Simulation summary

formula	case	method	remark	result
ferroelectric orthorhombic hafnium oxide	defect pair of Ta replacing Hf and a H interstitial defect, charge -3, spin 1/2, about C1 symmetry, nucleus: Hf with 7 O at 2.06 to 2.19 Å, 3.48 Å from the atom with the most spin	DD-PBE0 on HSE06 geometries	the electron may be partly the host's own	∫(ρ↑ − ρ↓) dV over the atom's Voronoi cell 0.006 electrons
GaAs (space group F-43m) doped with 3.4×10²⁰ cm⁻³ Hg occupying 1.56% of the Ga sublattice	without spin-orbit coupling, periodic arrangement of neutral dopant atoms, undoped bulk r2SCAN cell dimensions	TASK on r2SCAN geometries	not checked against measurements	p/NA 1
gallium arsenide	defect pair of O replacing As and an As vacancy defect, net spin moment: 0 μB for charge 0, 1 μB for charge -1	HSE06 + one-dimensional multiphonon theory	one charge is never the lowest (negative U); the same atoms are lower as another defect; such values missed their lab check badly, and real capture can be far faster	electron capture cross section by direct multiphonon emission at 300 K for the defect in charge state 0 4.9e-16 cm²; electron capture cross section by direct multiphonon emission at 150 K for the defect in charge state 0 3e-16 cm²; electron capture cross section by direct multiphonon emission at 450 K for the defect in charge state 0 4.9e-16 cm²; direct multiphonon rate coefficient for electron capture at T = 300 K into the defect with initial charge q = 0 2.3e-08 cm³/s; activation energy of the electron capture cross-section near 300 K, charge state 0 0.01 eV
polar Pca2_1 Hf0.5Zr0.5O2(001) slab between the (110) faces of two molybdenum electrodes shorted together	8 cation planes thick, ordered alloy, bcc Mo strained to fit the film, single domain, polarization counted from cubic fluorite, with Ge in place of all the outermost cations at its top interface	PBEsol with a finer k-mesh on r2SCAN+rVV10 geometries	not checked against measurements; an interface reacted	energy of the up-polarized state relative to the down-polarized state -0.27 J/m^2